DFT results

compound & case & theory & remark & result \\
\hline
one H2 molecule on free-standing monolayer h-BN with a single N vacancy & the relaxed defect's two sides differ, and one is called the upper & HSE06-D3(BJ) on r2SCAN+rVV10 geometries & r2SCAN+rVV10 missed its lab check on the few such cases measured; the molecule can also react with the sheet & adsorption energy (in its physisorption well on the upper side, negative if bound) -0.072 eV \\
atomic O adsorbed on TiN(111), with a full layer of NH in the places of the next N & surface concentration 1.08E14 cm-2 & RPBE & not checked against measurements; an idealized termination; a bond of the surface opens & adsorption energy (negative if bound) -5.08 eV; adsorption energy (against half a free O2 molecule) -2.17 eV \\
system of two uncharged Au atoms in free space & vs. E_cm, classical scattering on the repulsive part of V(r), lowest state found & scalar-relativistic r2SCAN & not checked against measurements & momentum-transfer cross section (at 100 eV) 5.93 Å²; momentum-transfer cross section (at 300 eV) 3.97 Å²; momentum-transfer cross section (at 1000 eV) 2.34 Å²; momentum-transfer cross section (at 3000 eV) 1.36 Å² \\
4H-SiC (P63mc) doped with 7.6×10²⁰ cm⁻³ P (1.56% of the Si sublattice) & neutral dopants periodically arranged on quasi-cubic sites (4 C neighbors, symmetry 3m), undoped lattice constants from r2SCAN, SOC omitted & LAK on r2SCAN geometries & not checked against measurements; another form is close in energy, and other methods may prefer it & shift of the valence band edge on doping (aligned at the host's cores) -0.022 eV; spectral weight kept by the valence band edge 98 %; share of the valence band edge on P 0.3 %; shift of the conduction band edge on doping (aligned at the host's cores) -0.059 eV; spectral weight kept by the conduction band edge 95 %; share of the conduction band edge on P 3.2 % \\
Mo adatom on Mo/Si-terminated A15 Mo3Si(211) & lowest-energy termination, no surface reconstruction & RPBE & not checked against measurements; this ideal face wouldn't be stable in equilibrium & effective formation energy (against the bulk, stoichiometric crystal at 300 °C) 0.78 eV \\
amorphous SiO₂ surface with OH at an areal density of 4.1 nm⁻² & C atom (in a molecule with no bond to the surface; bonded to O and Co; one of 2 alike) of intact adsorbed CoCp(CO)2, areal coverage of 0.69 per square nanometer & PBEsol ΔSCF on r2SCAN+rVV10 geometries & its lab check passed, but had no case like this; one small patch, and a learned potential made the glass; the surface is metastable, as it has a lower form & core-level C 1s binding energy (from the vacuum level of the adsorbate-free surface, calibrated to one measured line) 292.55 eV \\
EtCpH adsorbed on Al/Ir-terminated IrAl(110) & EtCpH: 1-ethylcyclopentadiene & optB88-vdW//rev-vdW-DF2 & the same calculation in rev-vdW-DF2 missed its lab check on binding energies & harmonic free energy of adsorption at 10 Pa (200 °C) -0.41 eV; harmonic free energy of adsorption at 10 Pa (300 °C) -0.11 eV; harmonic free energy of adsorption at 10 Pa (400 °C) 0.19 eV \\
substitutional chlorine impurity (Cl_O) in an amorphous oxide of Ga and Zn in the atomic ratio 1:5 & Fermi level at E_c, μ referenced to ½E[Cl₂] and ½E[O₂] & DD-PBE0 & a learned potential made the glass; not checked against measurements & standard deviation over sites of the formation energy (charge +1) 0.66 eV \\
gaseous Ru(allyl)Br(CO)3 & name: (allyl)bromotricarbonylruthenium & ωB97M-V//ωB97X-D3(BJ) & - & Ru 4d share of the extra electron's orbital in the rearranged anion 40 %; C 2p share of the extra electron's orbital in the rearranged anion 25 %; C 2s share of the extra electron's orbital in the rearranged anion 12 %; O 2p share of the extra electron's orbital in the rearranged anion 8 %; Br 4p share of the extra electron's orbital in the rearranged anion 7 %; share of the extra electron's orbital in the rearranged anion that lies outside the free atoms' occupied shells 7 % \\
amorphous indium-gallium oxide (2:1 In:Ga) & Ga atom (bonded to 4 O at 1.80 to 1.89 Å) (the higher in coupling of 2 such), quenched structure 1, no defects & r²SCAN & such values missed their lab check; a learned potential made the glass & quadrupole coupling C_Q of ⁷¹Ga 19.0 MHz; field-gradient asymmetry η 0.87 \\
the gas-phase dissociative electron attachment e⁻ + SeO(OH)2 → SeO(OH)⁻ + OH & - & CCSD(T)//ωB97X-D3(BJ) & not checked against measurements & thermochemical threshold energy at 0 K 1.45 eV \\
amorphous In-Ga-Zn oxide (In:Ga:Zn = 1:3:2) & Zn atom (neighbours O at 1.98, 1.99 and 2.13 Å; H at 1.63 Å; nearest metal Ga at 2.97 Å; 1.63 Å from the defect) at interstitial H (charge -1; as H on metal; nearest metals Zn at 1.6 Å, Ga at 1.8 Å, Zn at 2.8 Å, Zn at 2.9 Å and Ga at 2.9 Å) & LAK ΔSCF on r2SCAN geometries & not checked against measurements; a learned potential made the glass; usually not the lowest form at this charge; without the cell's charged background, about 0.2 eV higher per unit of positive charge & core-level Zn 2p binding-energy shift (relative to its element's mean in the defect-free film) -0.01 eV \\